wurtzite InN, tungsten-for-indium substitution, in the q = +3 charge state / HSE06 (remark: from a small supercell, whose images affect the defect strongly) / minimum principal value of the onsite force-constant tensor Φ<sub>ii</sub> of the tungsten atom 44.4 eV/Å² / middle eigenvalue of the on-site force-constant matrix of W 45.5 eV/Å² / on-site IFC of W (stiffest axis) 45.5 eV/Å²